{"compound": "HfO2", "space_group": "Pca21", "system": "C on O's site, on the O site with 4 Hf neighbours at a mean 2.18 Å, net spin 0 μB at charge +2 and 1 μB at charge +1, in a metastable form at charge +2", "method": "DD-r2SCAN", "remark": "a lower electronic state was found; such barriers missed their lab check, and real ones can be far lower", "Marcus electron-capture barrier, q = +2 [eV]": 1.03, "classical hole trapping barrier from configuration-coordinate potential energy curves, defect charge +1 before capture [eV]": 0.55, "non-radiative hole-capture barrier by Marcus theory, starting from charge state +1 [eV]": 0.40}
{"compound": "wurtzite AlN", "space_group": "P63mc", "system": "Ga on Al's site next to a vacancy of Al, charge -1, spin 1, about C1 symmetry, nucleus: Al with 4 N at 1.86 to 1.89 Å, 3.8 Å from the atom with the most spin, mean of 2 alike", "method": "r2SCAN on HSE06 geometries", "remark": "the isotropic part lacks core polarization", "isotropic ²⁷Al HFCC [MHz]": -14.1, "²⁷Al anisotropic hyperfine constant b (A∥ = a + 2b) [MHz]": 0.51}
{"compound": "O_i at the a-SiO2/a-InGaZnO4 interface (model no. 2)", "system": "1.9 Å into the amorphous SiO2 from interface 2, bonded to 1 O at charge +1, bonded to 1 In + 1 Si at charge -2", "method": "hybrid DFT (HSE06)", "remark": "one site in one model", "total spin magnetisation in charge state +1 [μ_B]": 1, "shortest bond length of the O atom, to O, charge state +1 [Å]": 1.315, "IAO charge of the O atom, charge state +1 [e]": -0.14, "maximum on-site spin moment from Hirshfeld partitioning, on O, charge state +1 [μ_B]": 0.69}
{"compound": "amorphous GaZnO_x (Ga/Zn = 5/1)", "system": "O atom (bonded to 3 Ga; 3.61 Å from the defect) at interstitial H (charge +1; as a hydroxyl; nearest metals Ga at 2.4 Å, Ga at 2.5 Å, Ga at 2.9 Å, Ga at 3.1 Å and Zn at 3.3 Å)", "method": "DFT (r2SCAN)", "remark": "not checked against measurements; a learned potential made the glass; without the cell's charged background, about 0.2 eV higher per unit of positive charge; with the core hole its sign may differ", "O 1s binding energy shift in the initial-state approximation, relative to the O mean in the pristine film [eV]": 0.12, "initial-state ΔBE(O 1s) vs. the same atom without the defect [eV]": -0.03}
{"compound": "In monomer at a close-packed step on Ir(100)", "method": "transition-state theory on r2SCAN+rVV10", "remark": "this method missed its lab check on barriers", "per-path rate constant for interlayer hopping down the step at 25 °C [s⁻¹]": 0.014, "per-path rate constant for interlayer hopping down the step at 100 °C [s⁻¹]": 11, "per-path rate constant for interlayer hopping down the step at 250 °C [s⁻¹]": 23000, "per-path rate constant for interlayer hopping down the step at 400 °C [s⁻¹]": 1.6e+06}
{"compound": "HfZrO4", "space_group": "Pc, monoclinic", "system": "substitutional Ta on the Hf site, net spin 1 μB at charge -2 and 0 μB at charge -3", "method": "hybrid DFT (HSE06)", "remark": "one charge is never the lowest (negative U)", "trap level E_t − E_v (2-/3-) [eV]": 5.07, "trap depth E_c − E_t (2-/3-) [eV]": 0.55}
{"compound": "an O vacancy near the interface of SiO2 on the polar faces of 4H-SiC", "system": "5.6 Å into the amorphous SiO2 from interface 2, the C face, (000-1), of 4H-SiC against SiO2, total charge 0, reaction: Si-Si + a free H atom → Si• + H-Si, or a bridge of H", "method": "RPBE", "remark": "one path at one site in one model; not checked against measurements", "E_initial (ref. neutral site + isolated H atom) [eV]": 0.13, "E_TS vs. neutral site + free H atom [eV]": 0.37, "E_fin relative to the isolated neutral site and a free H atom [eV]": -0.68}
{"compound": "Al", "space_group": "Fm-3m, cubic", "system": "substitutional-interstitial Co-O pair (Co on the Al site), 108-site supercell, 4.41 Å apart, sharing 1 host neighbour, O beside 4 Al", "method": "PBEsol on rescaled r2SCAN geometries", "remark": "not checked against measurements; too high if the lone guest has a lower state with a moment; may not be converged with the k-mesh", "binding energy (positive for attraction) [eV]": 0.011}
{"compound": "Ta(NMe2)5 adsorbed on fluorinated anatase TiO2(101), with 5.2 terminal F and 5.2 bridging F per nm²", "system": "coverage 0.86 per nm², intact", "method": "r2SCAN+rVV10", "remark": "the gap nearly closes, so it's sensitive to the cell and method", "shortest bond from adsorbate Ta to surface F [Å]": 2.62, "largest change in d(Ta–N) from the free to the adsorbed molecule [Å]": 0.197, "largest change in d(C–N) from the free to the adsorbed molecule [Å]": -0.013, "largest change in d(C–H) from the free to the adsorbed molecule [Å]": -0.010}
{"compound": "bare (111)-oriented copper surface", "system": "intact adsorbed Zr(NMe2)4, coverage 0.67 per nm²", "method": "r2SCAN on r2SCAN+rVV10 geometries", "work function (WF) of the surface with the adsorbed species [eV]": 3.62}
{"compound": "Si0.5Ge0.5(100), with OH on each dimer's Si and H on its Ge, on alternate sides of the row", "system": "Ru atom (bonded to 4 O) of intact adsorbed RuO4, coverage 0.82 per nm²", "method": "r2SCAN on r2SCAN+rVV10 geometries", "remark": "one random arrangement of the alloy; at best metastable, as a reacted form is lower; a bond of the surface opens; less sure, as electrons probably drifted into a level that the hole pulls down", "Bader charge on Ru in the core-hole state, including the charge of the hole [e]": 1.46, "screening electrons gained by the adsorbate with the core hole (Bader count, which overstates charge transfer)": 0.68}
{"compound": "reconstructed clean β-Si3N4(0001)", "system": "one impact of a neutral 25 eV Cl atom, incident along the normal, on a line that passes 1.78 Å from N 0.8 Å below the top and 0.46 Å from Si 1.9 Å below the top, slab at 0 K, depths below the host's highest atom, negative above it", "method": "r2SCAN molecular dynamics", "remark": "one trajectory, not a mean", "E_kin,slab(t = 0.8 fs) [eV]": 0.00, "E_kin,slab(t = 6.1 fs) [eV]": 0.01, "E_kin,slab(t = 11.4 fs) [eV]": 0.05, "E_kin,slab(t = 16.8 fs) [eV]": 0.21, "E_kin,slab(t = 22.8 fs) [eV]": 1.66, "E_kin,slab(t = 25 fs) [eV]": 4.74}